We ran LAK on r²SCAN geometries on an O atom (bonded to 2 In and 1 Ga; 3.82 Å from the defect) at interstitial H (charge -1; as H on metal; nearest metals In at 1.8 Å, In at 1.8 Å, Ga at 2.7 Å, Ga at 3.1 Å and In at 3.2 Å) in am-InGaZnO4 (remark: such values missed their lab check; a learned potential made the glass; usually not the lowest form at this charge) and found that its ¹⁷O quadrupole coupling C_Q (eQV_zz/h) is 3.48 MHz.